Calculations on monoclinic Zr$_{2}$PtGe [P2$_{1}$/m] with DFT-r2SCAN yield a density of states at the Fermi energy of 0.66 per eV per atom. With DFT-r2SCAN, we obtain for orthorhombic Mg$_{3}$In$_{2}$Sn [Cmmm] a ρλ along the worst axis of 10.4 ×10⁻¹⁶ Ω m². With r2SCAN+rVV10, we obtain for orthorhombic CaB$_{2}$Se$_{6}$ [Cmce] a B 2p orbital occupancy per atom of 2.4, a Se 4p orbital occupancy per atom of 4.3 and a mean energy of the filled selenium 4p states measured from the valence band edge of -3.19 eV. With DFT-r2SCAN, we obtain for tetragonal Ti$_{2}$Co$_{2}$Pt [P4/mbm] an atomic volume of 13.4 Å³ per atom.